Calculated properties

lithium tantalate (space group Pnma, No. 62) by WC (remark: doubtful: it includes the strain energy of another functional's geometry) -> relative energy vs. the R3c polymorph 109.1 meV atom⁻¹